According to DFT (r2SCAN), K4Y3ScS8 [R-3m] has a non-SOC r2SCAN band gap of 2.46 eV.
At the DFT (r2SCAN) level, SrCaCdO2Cl2 [Cm] shows a non-SOC r2SCAN band gap of 3.84 eV.
According to DFT (r2SCAN), triclinic ZrBiCl2 [P-1] has a non-SOC r2SCAN band gap of 0.47 eV.
At the DFT (r2SCAN) level, orthorhombic C22H14Br2N2 [Pnc2] shows a non-SOC r2SCAN band gap of 3.38 eV.
At the DFT (r2SCAN) level, Cu2MgSiSe4 [Pmn21] shows a non-SOC r2SCAN band gap of 1.34 eV.
At the DFT (r2SCAN) level, Rb6AuI2Br3 [C2/m] shows a non-SOC r2SCAN band gap of 3.81 eV.
At the DFT (r2SCAN) level, triclinic C4H7Al3FN2O12P3 [P-1] shows a non-SOC r2SCAN band gap of 5.21 eV.
According to DFT (r2SCAN), monoclinic ScBiRb2Te4 [P2/m] has a non-SOC r2SCAN band gap of 1.78 eV.
According to DFT (r2SCAN), LiPb2SbTe4 [P2/m] has a non-SOC r2SCAN band gap of 0.07 eV.
At the DFT (r2SCAN) level, monoclinic VHfAgO5 [C2/c] shows a non-SOC r2SCAN band gap of 2.26 eV.
According to DFT (r2SCAN), triclinic C2H5KN3O4PS [P-1] has a non-SOC r2SCAN band gap of 4.25 eV.
At the DFT (r2SCAN) level, monoclinic ThPbCs2S4 [P2/m] shows a non-SOC r2SCAN band gap of 2.05 eV.
At the DFT (r2SCAN) level, tetragonal PbIF [P4/nmm] shows a non-SOC r2SCAN band gap of 2.19 eV.
According to DFT (r2SCAN), C18H14Br4N2O6 [P-1] has a non-SOC r2SCAN band gap of 2.19 eV.
At the DFT (r2SCAN) level, tetragonal Sn4CaTe5 [I4/mmm] shows a non-SOC r2SCAN band gap of 0.39 eV.
At the DFT (r2SCAN) level, orthorhombic AuKTe [Pmma] shows a non-SOC r2SCAN band gap of 0.96 eV.